Simulation summary

Compound & Symmetry & Theory & Enthalpy of formation [eV atom⁻¹] \\
\hline
AlLa$_2$MnO$_6$ & P4/mmm & DFT-PBEsol & -3.06 \\
Nb$_2$S$_5$ & Pmmn & DFT (LDA) & -0.73 \\